Simulation summary

crystal, system, method, remark, result
atomic H on H-precovered Ru(0001) (10.1 H/nm²), surface cell area 1.59 nm², r2SCAN+rVV10//rev-vdW-DF2, the same calculation in rev-vdW-DF2 missed its lab check on clean surfaces; the search may have missed a lower arrangement of the layer, reaction energy of formation from gaseous H2 -0.64 eV
MoCp(CO)2 adsorbed on Mo(110) precovered with 11.4 O per nm², 1.75 nm² cell, rev-vdW-DF2, this method missed its lab check on clean surfaces; the layer has a lower arrangement that the search missed, "E_f (vs. Mo(s), CH4(g), H2O(g), H2(g)) 6.60 eV; coverage-induced change in adsorption energy from the clean surface (positive if weaker) 1.72 eV"
substitutional F at the O site in low-density amorphous InGaZnO4 (ρ = 5.24 g/cm³), "O position with first-shell Ga at 1.84, 1.84 Å and Zn at 2.04 Å in the undefected host, EF at the CB minimum, (1/2)F2 and (1/2)O2 as energy references", HSE06, a learned potential made the glass; not checked against measurements; one site in one model, ΔEf (charge +1) -0.37 eV
SiF2CH3 adsorbed on Ir(111), -, r2SCAN+rVV10//rev-vdW-DF2, the same calculation in rev-vdW-DF2 missed its lab check, formation energy w.r.t. CH4(g) + SiH4(g) + HF(g) + H2(g) -4.11 eV
CHOH on Rh(111) with 9.9 preadsorbed CO per nm², surface cell area 1.01 nm², rev-vdW-DF2, this method missed its lab check on clean surfaces, "ΔEf (vs. CH4(g), H2O(g), H2(g)) 1.35 eV; coverage-induced change in adsorption energy from the clean surface (positive if weaker) 0.15 eV"